Calculated properties

Task: estimate the GGA-PBEsol result for rhombohedral HfWVC2 in No. 160.
Answer: energy of formation -0.5 eV per atom

Q: What does DFT-LDA give for orthorhombic AgAlSeS in No. 24 (remark: without LO-TO splitting)?
A: The top optical phonon is 428 cm⁻¹.